{"compound": "an O vacancy in amorphous In-Ga oxide (In:Ga = 3:1)", "system": "180-atom sample no. 2, Fermi level at the conduction band minimum, against ½O2", "method": "HSE06 (relaxed in HSE06)", "remark": "a learned potential made the glass; not checked against measurements", "E_f + E_m (lowest formation energy, long-range migration barrier), q = +2 [eV]": 3.16}
{"compound": "chlorine at the coincidence-lattice interface of copper (111) with the aluminum-terminated (0001) face of α-phase Al2O3", "system": "A = 0.72 nm² per solute, coincidence lattice of 13:4 surface meshes, azimuthal rotation 13.9°, Al2O3 strained by -4.2% and -4.2%", "method": "DFT (PBEsol)", "remark": "the same calculation in r2SCAN missed its lab check; an idealized interface, with no sites tried inside the Al2O3; the cell's two interfaces act on each other across the thin layer; the fracture surfaces are metastable", "solute-induced change in the work of separation per solute atom in the Rice-Wang model, solute on the Cu side after fracture (negative = embrittling) [eV]": -3.70}
{"compound": "amorphous InGaZnO4 (cooled at 3 K/ps)", "system": "O atom (bonded to 1 In and 2 Ga at 1.88 to 2.08 Å), defect-free, quenched sample 8", "method": "LAK on r2SCAN geometries", "remark": "such values missed their lab check; a learned potential made the glass", "electric quadrupole coupling constant C_Q of the O-17 nucleus [MHz]": 5.17}
{"compound": "gas-phase dissociative electron attachment e⁻ + SiEt → Si + C2H5⁻", "method": "PBE0-D3(BJ)//ωB97X-D3(BJ)", "remark": "not checked against measurements", "thermochemical reaction threshold ΔE(0 K) [eV]": 3.16}
{"compound": "t-phase HfO2 (space group P42/nmc) with 6.25 cation% Ce", "system": "zero pressure, one Hf30Ce2O64 SQS", "method": "HSE06 on r2SCAN+rVV10 geometries", "remark": "the same calculation in r2SCAN+rVV10 missed its lab check", "ΔE vs. Pca2_1 [meV per formula unit]": 64.2}
{"compound": "single W adatom on the Ru(0001) surface whose outermost layer is one-quarter Sn", "method": "DFT (PBEsol)", "remark": "the added element's arrangement is assumed", "energy change when the adatom swaps with a surface atom [eV]": -2.273}
{"compound": "Pt5Ga3", "space_group": "Cmmm", "system": "r2SCAN structure, axes c < a < b", "method": "LAK", "remark": "the lattice has imaginary phonons at 295 K in one or more functionals", "average carrier speed at the Fermi level [×10⁵ m/s]": 7.35}
{"compound": "clean Cu(111) vs. methylated amorphous SiO2 as a proxy for SiOCH, with Si-CH3 and OH densities of 2.8 and 1.4 nm⁻²", "system": "initial uptake of tetrakis(dimethylamido)zirconium with no inhibitor, precursor partial pressure 10 Pa", "method": "transition-state theory on optB88-vdW//r2SCAN+rVV10 (no better than guessing on published processes)", "remark": "r2SCAN+rVV10 missed its lab check on sticking probabilities; first steps on ideal surfaces, not a film's selectivity; one patch of a glass that a learned potential made; the slab may have a lower form; this approach missed its lab check on selectivity; uptake on Cu(111) may be too high; uptake on SiOCH may be too high", "log10[uptake rate on Cu(111) / uptake rate on SiOCH] at 150 °C": 0.0, "log10[uptake rate on Cu(111) / uptake rate on SiOCH] at 250 °C": -0.1, "log10[uptake rate on Cu(111) / uptake rate on SiOCH] at 350 °C": -0.9}